Calculations on Ir(PF3)3 on Ir(111) with rev-vdW-DF2 (remark: some starts fell apart, so it may be short-lived) yield a net Bader charge on the adsorbate of 0.14 e, a work function change on adsorption (one adsorbate per 1.61 nm²) of -0.25 eV and a highest harmonic wavenumber of the adsorbate of 870 cm-1. Calculations on the reaction [C6H13S]* + HfCl4 → Cl* + [C6H13S]HfCl3 at a full inhibitor layer of hexanethiol (bound by HexSH + OH* → C6H13S* + H2O; 4.2 per nm²) on amorphous HfO2 with 6.7 OH per nm² (1.19 nm² cell) with r²SCAN+rVV10 (remark: not checked against measurements; one patch of a glass that a learned potential made; other bonds change too; the separated products may be too high) yield a reaction energy (from the separated reactants to the separated products) of 0.44 eV. With DFT (r2SCAN), we obtain for a Si vacancy (V_Si) in α-quartz SiO2 in P3221 (spin state with total moment 1 μB for defect charge -1 and 0 μB for defect charge -2, metastable form of the defect at charge -2) (remark: one charge is never the lowest (negative U); from an extrapolated curve; such barriers missed their lab check, and real ones can be far lower) a classical capture barrier from the configuration-coordinate curves (hole capture at charge -2) of 1.91 eV. Calculations on a W interstitial (W_i) in GaAs (charge state q = 0) with HSE06 (partly with r²SCAN force constants) + T-matrix and Boltzmann transport (remark: the same calculation in r2SCAN missed its lab check; from a small supercell, whose images affect the defect strongly) yield a lattice thermal conductivity at 300 K (1e17 defects/cm³) of 46.0 W/(m K), a lattice thermal conductivity at 300 K (1e18 defects/cm³) of 44.8 W/(m K), a lattice thermal conductivity at 300 K (1e19 defects/cm³) of 36.9 W/(m K), a lattice thermal conductivity at 300 K (1e20 defects/cm³) of 18.9 W/(m K) and a lattice thermal conductivity at 300 K (1e21 defects/cm³) of 6.93 W/(m K). Calculations on a top Hf atom (originally bonded to 6 F) on HfF4(100) (cell area 1.52 nm²) with r²SCAN+rVV10 yield a Bader charge of the Hf atom of 2.91 e and a length of the Hf atom's shortest bond to the surface of 2.01 Å. With DFT (r2SCAN), we obtain for Al in Fm-3m (under negative hydrostatic pressure) a triaxial modulus 3B (three times the bulk modulus) of 280 GPa. Calculations on the etch step (*Si)2(*SiH)GeH + F2(g) → (*Si)2GeHF + *SiHF (F2 breaking the Ge-Si dimer bond; Ge in place of the reacting Si atom) on Si(100)-(2×1) passivated with one H per dimer atom (two per dimer) (cell area 1.18 nm²) with ωB97M-V//r²SCAN+rVV10 (remark: not checked against measurements) yield a reaction energy (from the separated reactants to the product) of -7.09 eV and a reaction energy (from the separated reactants to the product, at the best site found) of -7.27 eV. Calculations on the reaction TiF4(g) + 5/2 [AlI3]2(g) + 7/2 H2(g) → TiAl(s) + 4 AlFI2(g) + 7 HI(g) with CCSD(T) with measured sublimation enthalpies and rev-vdW-DF2's formation energy of the solid yield a reaction enthalpy at 298 K of 8.39 eV. Calculations on Al(N(CH3)2)3F* → Al(N(CH3)2)3* + F* on the Al-terminated Al3Ta(110) surface with harmonic transition-state theory on rev-vdW-DF2 (remark: this method missed its lab check on barriers) yield a log10 of the forward rate constant in s⁻¹ (200 °C) of 8.4, a log10 of the forward rate constant in s⁻¹ (300 °C) of 9.4, a log10 of the forward rate constant in s⁻¹ (400 °C) of 10.1 and a log10 of the backward rate constant in s⁻¹ (300 °C, per site at unit coverages) of 7.1. With PW6B95-D3(BJ)//ωB97X-D3(BJ), we obtain for the BCl2 + SiH3Cl abstraction channel of the gas-phase BCl3 + SiH3 reaction a reaction enthalpy at 298 K of 39.3 kJ/mol. Calculations on the gas-phase abstraction Ru(C2H5)Cp(CO)2 + NH2 → Ru(C2H4)Cp(CO)2 + NH3 with ωB97X-D3(BJ) yield a reaction entropy at 298 K and 1 bar of 10.5 J/(mol K) and a zero-point contribution to the reaction enthalpy of 1.0 kJ/mol. Calculations on an adlayer of Cp on Mo(111) (1.2 nm² cell) with rev-vdW-DF2 (remark: a forced packing, past saturation) yield a work function (5.0 per nm²) of 4.14 eV, a mean Bader charge per adsorbate (5.0 per nm²) of -0.55 e, a work function (5.8 per nm²) of 2.95 eV and a mean Bader charge per adsorbate (5.8 per nm²) of -1.31 e. With r²SCAN+rVV10, we obtain for the reaction RuCpEt(CO)2 → Ru(C5H5)Et(CO)* + CO (RuCpEt(CO)2 = dicarbonyl(cyclopentadienyl)(ethyl)ruthenium) on amorphous Ta2O5 with 4.7×10¹⁴ OH/cm² (supercell area of 1.27 nm²) (remark: one patch of a glass that a learned potential made; the saddle may be that of another motion; the slab has a lower form) a Ru-O distance at the transition state (a bond that the reaction forms) of 2.23 Å, a Ru-C distance at the transition state (a bond that the reaction breaks) of 3.31 Å and a lower bound on the transition state's imaginary frequency of 80 cm-1. Calculations on the reaction Mo(cht)(CO)3 → Mo(cht)(CO)2* + CO (Mo(cht)(CO)3 = tricarbonyl(cycloheptatriene)molybdenum) at a full inhibitor layer of acetic acid (bound by AcOH + NH2* → C2H3O2* + NH3; 4.3 per nm²), less one molecule per cell, on amorphous Si3N4 with 4.3 NH2 and 4.3 NH per 100 Å² of surface (1.16 nm² periodic slab, gas held at 10 Pa) with transition-state theory on rev-vdW-DF2//r²SCAN+rVV10 (remark: not checked against measurements; its edge-sharing tetrahedra may be unusually reactive; one patch of a glass that a learned potential made; the slab has a lower form; with estimated vibrations) yield a log10 of the rate constant of the reaction from the adsorbed state in s⁻¹ (250 °C) of -4.8. With LAK on r²SCAN geometries, we obtain for an O atom (bonded to 3 Ga; 2.59 Å from the defect) at an O vacancy (charge +2; the missing O was bonded to 3 Ga; nearest metals Ga at 2.2 Å, Ga at 2.2 Å, Ga at 2.8 Å, Ga at 3.3 Å and Zn at 3.4 Å) in amorphous Ga-Zn oxide (Ga:Zn = 2:1) (remark: such values missed their lab check; a learned potential made the glass; includes a lasting rearrangement of the glass) a quadrupole coupling C_Q of ¹⁷O of 6.15 MHz. With rev-vdW-DF2, we obtain for gaseous Ga3(CH4N)3H6 (CH4N has SMILES C[NH-]) (from the crystal with space group Pna21, 4 formula units per primitive cell) a dipole moment of 1.68 D and a mean Ga-N bond length of 2.016 Å.